Computed values

When intermetallic Cr3Al (Pm-3n, no. 223) is calculated with PBEsol, the N(E) within ~0.4 eV of E_F is 0.651 states/eV per atom. When a neutral Na vacancy (v_Na) in body-centered cubic sodium (32-atom supercell) is calculated with r2SCAN (remark: doubtful), the N(E) within ~0.4 eV of E_F is 0.526 states/eV per atom. We ran WC on intermetallic FeAl6 (Cmcm, no. 63) and found that its N(E) within ~0.4 eV of E_F is 0.327 states/eV per atom. When SnGe11 (tin germanide) (C222, no. 21) is calculated with HSE06, the N(E) within ~0.4 eV of E_F is 0.013 states/eV per atom.